DFT results

[DFT-PBEsol] orthorhombic Nd3B2N4 in Immm, #71 (remark: 4f moments left out): magnetic moment per atom = 0.0 μB per atom
[HSE06+D3] trigonal Hg3GeO2F6 in P-3m1, #164: magnetic moment per atom = 0.0 μB per atom